Computed values

Crystal	Space group	System	Functional	Volume [Å³/atom]
orthorhombic GaAlAsP	Pmm2	at 3 gigapascals	PET-OMat-S+D3(BJ) (machine-learned potential)	20.7